formula & case & method & mean Born effective charge of Ge [e] & mean Born effective charge of Zr [e] & mean Born effective charge of O [e] \\
\hline
Ge-doped tetragonal ZrO$_2$ (P42/nmc) with 6.25% of the cation sites substituted & polar-phase (001) in-plane lattice, ε$_∥$ = -1%, this phase in its lowest-energy epitaxial orientation, single quasirandom Zr$_{30}$Ge$_2$O$_{64}$ supercell & r2SCAN+rVV10 & 3.93 & 5.42 & -2.66 \\